[transition-state theory on HSE06-D3(BJ)//r2SCAN+rVV10] amorphous SiO2 with 4.1 OH per 100 Å² of surface, WCl5 adsorbed, 1.45 nm² supercell, gas pressure 10 Pa (remark: not checked against measurements; one patch of a glass that a learned potential made; the slab has a lower form): log10 of the equilibrium fractional coverage of the molecular (non-dissociated) precursor state at 250 °C, ignoring its reactions = -3.1